First-principles data

With r²SCAN and r²SCAN+rVV10, we obtain for Bi3InS6 (space group No. 36) a largest Pockels coefficient of 13.4 pm/V, a largest n3r of 496 pm/V and a largest n3r over the permittivity along the field of 6.31 pm/V.
With r²SCAN and r²SCAN+rVV10, we obtain for YAlSe3 (space group No. 40) a largest Pockels coefficient of 3.01 pm/V, a largest n3r of 40.5 pm/V and a largest n3r over the permittivity along the field of 3.90 pm/V.
With r2SCAN, we obtain for K6MgO4 (space group P63mc) a largest Pockels coefficient of 1.68 pm/V, a largest n3r of 8.55 pm/V and a largest n3r over the permittivity along the field of 1.03 pm/V.
Calculations on ordered Ba0.75Sr2.25AlO4F (space group No. 89) with r2SCAN yield a largest Pockels coefficient of 0.24 pm/V, a largest n3r of 1.42 pm/V and a largest n3r over the permittivity along the field of 0.09 pm/V.